r2SCAN run on Al0.88Sc0.06Zr0.06O0.95N0.39 glass (remark: a learned potential made the glass) finished: static dielectric constant = 10.4
r2SCAN run on amorphous Si73Al22Ca5 oxide (remark: a learned potential made the glass) finished: static dielectric constant = 4.89